First-principles data

silicon carbodiimide nitride (space group Aea2), W dopant on a Si site (W_Si) | r²SCAN with HSE06 band edges (remark: spin-orbit coupling matters here, and is left out; less sure for a partly filled d or f shell; the host's gap may be too narrow) | E(+2/+1) - E_VBM: 1.43 eV | E_CBM - E(+2/+1): 4.34 eV | E(+1/0) - E_VBM: 2.74 eV | E_CBM - E(+1/0): 3.03 eV
the aqueous cleavage of the Ge-Si bond of Ge(OH)F2-SiH3 (a cluster model of SiGe) by HF2⁻, 3 further explicit waters, etchant at 1 mol/L, associative path | ωB97M-V/C-PCM//B3LYP-D4 (remark: this method missed its lab check; no saddle was found, so a constrained structure stands in for it) | activation free energy from the separated reactants to the first transition state (Ge–F bond formation) at 25 °C: 25.7 kJ/mol